Calculated properties

Within HSE06 hybrid DFT, Cu$_8$Sb [#139] is found to have a computed E$_g$ of 0.00 eV.